DFT results

bridgmanite (MgSiO3) (Pnma), Hf substituting for Mg, 1 in 8 / r²SCAN (remark: doubtful: the moment doesn't fit the electron count, so bands are partly filled on this k-mesh) / net spin magnetic moment per cell: 1.407 μB / largest single-site spin moment (m_max): 0.671 μB